First-principles data

Crystal  Theory  Remark  Thermochemical threshold Eth(0 K) [eV]
gas-phase negative ion formation via e⁻ + PCl2 → PCl + Cl⁻  CCSD(T)//ωB97X-D3(BJ)  not checked against measurements  -0.30
gas-phase ion-pair formation e⁻ + GaMe(NH2)2 → Ga(NH2)2⁺ + CH3⁻ + e⁻  r2SCAN-D4//ωB97X-D3(BJ)  not checked against measurements  9.95
gas-phase dissociative ionization e⁻ + SnMe(NH2) → Sn(NH2) + CH3⁺ + 2 e⁻  B2GP-PLYP-D3(BJ)//ωB97X-D3(BJ)  not checked against measurements  12.19
gas-phase negative ion formation via e⁻ + IrF2Cl → IrF2 + Cl⁻  r2SCAN-D4//ωB97X-D3(BJ)  not checked against measurements  -0.53
gas-phase ion-pair formation e⁻ + ZnCp2 → ZnCp⁺ + Cp⁻ + e⁻  PBE0-D3(BJ)//ωB97X-D3(BJ)  not checked against measurements  8.26
the gas-phase dissociative electron attachment e⁻ + MoCl(PMe3)2 → MoCl(PMe3)⁻ + PMe3  PBE0-D3(BJ)//ωB97X-D3(BJ)  not checked against measurements  0.75
gas-phase dissociative ionization e⁻ + Se(SiMe3)Cl → SeCl⁺ + SiMe3 + 2 e⁻  B2GP-PLYP-D3(BJ)//ωB97X-D3(BJ)  not checked against measurements  12.65
gas-phase negative ion formation via e⁻ + PO2I → PO2 + I⁻  PBE0-D3(BJ)//ωB97X-D3(BJ)  not checked against measurements  -0.72
the gas-phase dissociative ionization e⁻ + IrF3(OH) → IrF3 + OH⁺ + 2 e⁻  B2GP-PLYP-D3(BJ)//ωB97X-D3(BJ)  not checked against measurements  16.18
gas-phase dissociative ionization e⁻ + Mo(iPr)Cl5 → Mo(iPr)Cl4 + Cl⁺ + 2 e⁻  B2GP-PLYP-D3(BJ)//ωB97X-D3(BJ)  not checked against measurements  14.58
F-atom loss on electron ionization of gaseous TiF3(NH3) (products: TiF2(NH3)⁺ + F + 2 e⁻)  PBE0-D3(BJ)//ωB97X-D3(BJ)  not checked against measurements  12.42
the gas-phase dissociative ionization e⁻ + WO2(OH)(OtBu) → WO(OH)(OtBu) + O⁺ + 2 e⁻  r2SCAN-D4//ωB97X-D3(BJ)  not checked against measurements  21.03
dissociative (e,2e) ionization of gas-phase InCl(OH) to OH⁺ and neutral InCl  ωB97M-V//ωB97X-D3(BJ)  not checked against measurements  14.59
Ti⁻ production from gas-phase TiCl by electron attachment with Cl atom loss  ωB97M-V//ωB97X-D3(BJ)  not checked against measurements  4.27
gas-phase dissociative electron attachment e⁻ + Sn(vinyl)2 → Sn(vinyl) + C2H3⁻  PBE0-D3(BJ)//ωB97X-D3(BJ)  not checked against measurements  2.20
the gas-phase dissociative ionization e⁻ + Ta(vinyl)F4 → TaF4 + C2H3⁺ + 2 e⁻  B2GP-PLYP-D3(BJ)//ωB97X-D3(BJ)  not checked against measurements  12.05